Simulation summary

crystal; case; theory; remark; result
Mo(110), with half a layer of O in threefold hollows (2×1); "surface Mo atom (bonded to O and 10 Mo, and to F of the adsorbate; 1.2 Å below the adsorbate-free surface's top heavy atom; one of 3 alike) beside reacted ClF3 (split into Cl (on Mo) and 3 × F (on Mo)), coverage 0.89 per nm²"; r2SCAN+rVV10; other products may be lower; "r(Mo-O) 2.05 Å; shortest Mo–Mo bond length 2.50 Å; Mo-Mo bond length (max) 3.26 Å; substrate–adsorbate bond distance d(Mo–F) 2.21 Å"
Ge(100)-(2×1) slab with one OH at the same end of every dimer in a row and one H at the opposite end; Mo atom (bonded to 2 O and 2 Cl, and to O of the surface) of intact adsorbed MoO2Cl2, coverage 0.78 per nm²; r2SCAN+rVV10; -; "r(Mo-O) 1.70 Å; Mo-Cl bond length (min) 2.28 Å; longest Mo-Cl bond distance 2.33 Å; bond length between adsorbate Mo and surface O 2.19 Å; vertical offset Δz from the highest non-H atom of the pre-adsorption surface 0.9 Å"